DFT-r2SCAN run on triclinic ordered Cs₀.₅K₀.₅MoS₃ (P1, triclinic) finished: high-frequency dielectric constant = 5.48, wavenumber of the softest optical phonon = 46 cm-1, top of the phonon spectrum at Γ with the LO–TO correction applied = 512 cm-1, frequency of K vibrating in phase with its periodic images = 77 cm-1
DFT-r2SCAN run on trigonal ordered Rb₀.₅Na₁.₅SO₄ (P-3m1, trigonal) finished: high-frequency dielectric constant = 2.29
DFT-r2SCAN run on o-phosphoric anhydride finished: high-frequency dielectric constant = 2.43, wavenumber of the softest optical phonon = 85 cm-1, top of the phonon spectrum at Γ with the LO–TO correction applied = 1410 cm-1, 1/ε_∞ − 1/ε_0 = 0.199
DFT-r2SCAN run on monoclinic ordered ZnBr₃.₅Cl₀.₅ (C2/c, monoclinic) finished: high-frequency dielectric constant = 4.42
DFT-r2SCAN run on monoclinic antimony telluride iodide (SbTeI) (C2/m, monoclinic) finished: high-frequency dielectric constant = 10.86
DFT-r2SCAN run on NaAgAs2Te4 (C2/m) finished: high-frequency dielectric constant = 20.59
DFT-r2SCAN run on tetragonal Li₂CdBr₄ (I-42m, tetragonal) finished: high-frequency dielectric constant = 3.05
DFT-HSE06 run on Ruddlesden–Popper Li₂SrNb₂O₇ (Cmcm, orthorhombic) finished: high-frequency dielectric constant = 4.33, lowest zone-center optical phonon frequency = -92 cm-1, top of the phonon spectrum at Γ with the LO–TO correction applied = 906 cm-1
DFT-HSE06 run on geikielite (magnesium titanium trioxide) finished: high-frequency dielectric constant = 4.10, lowest zone-center optical phonon frequency = 225 cm-1, top of the phonon spectrum at Γ with the LO–TO correction applied = 830 cm-1
DFT-r2SCAN run on RbAuF2 (R-3m) finished: high-frequency dielectric constant = 2.37, lowest zone-center optical phonon frequency = 83 cm-1, top of the phonon spectrum at Γ with the LO–TO correction applied = 571 cm-1
DFT-r2SCAN run on PbFCl-type lead fluoride iodide finished: high-frequency dielectric constant = 5.47
DFT-r2SCAN run on triclinic NaTCM (NaC₄N₃) (P-1, triclinic) finished: high-frequency dielectric constant = 2.40, lowest zone-center optical phonon frequency = 50 cm-1, top of the phonon spectrum at Γ with the LO–TO correction applied = 2304 cm-1
DFT-HSE06 run on AlCl3F6 (R-3) finished: high-frequency dielectric constant = 2.00, lowest zone-center optical phonon frequency = 93 cm-1, top of the phonon spectrum at Γ with the LO–TO correction applied = 617 cm-1
DFT-r2SCAN run on LiTl4F5 (I4/m) finished: high-frequency dielectric constant = 4.14, wavenumber of the softest optical phonon = 39 cm-1, top of the phonon spectrum at Γ with the LO–TO correction applied = 464 cm-1
DFT-r2SCAN run on orthorhombic ZrOF₂·2H₂O (Pnnm, orthorhombic) finished: high-frequency dielectric constant = 2.71
DFT-r2SCAN run on cubic Rb₂NaTlF₆ (Fm-3m, cubic) finished: high-frequency dielectric constant = 2.19, lowest zone-center optical phonon frequency = -33 cm-1, top of the phonon spectrum at Γ with the LO–TO correction applied = 491 cm-1